Simulation summary

Rh<sub>2</sub>SbO<sub>6</sub> in P4<sub>2</sub>/mnm
functional: r2SCAN
Rh local moment: 0.26 μB

YbAu<sub>2</sub> in I4/mmm
functional: r2SCAN
reflectivity (450 nm): 51 %
reflectivity (550 nm): 56 %
reflectivity (633 nm): 51 %
reflectivity (650 nm): 53 %